DFT results

| formula | case | method | result |
|---|---|---|---|
| fourth transition state in the aqueous cleavage of the Si-N bond of Si(OSiH3)(NH2)2-NHSiH3 (a cluster model of silicon oxynitride) by HF with H3PO4 | 3 further explicit waters, etchant at 1 mol/L, its parts already together, associative path; at this point: 2 H transfers | ωB97M-V/SMD//B3LYP-D4 | bond order (Wiberg) of the Si–N linkage to the departing fragment 0.59; IAO charge on the central Si atom 1.79 e; charge of the departing N atom in the intrinsic atomic orbital basis -1.08 e |
| second intermediate in the aqueous cleavage of the Si-N bond of Si(SiH3)2(NH2)-NHSiH3 (a cluster model of silicon-rich nitride) by HF with H3O⁺ | 3 further explicit waters, etchant at 1 mol/L, its parts already together, associative path; at this point: adduct | ωB97M-V/SMD//B3LYP-D4 | bond order (Wiberg) of the Si–N linkage to the departing fragment 0.40; IAO charge on the central Si atom 0.96 e; charge of the departing N atom in the intrinsic atomic orbital basis -0.96 e; WBI of the newly formed Si–F bond 0.46 |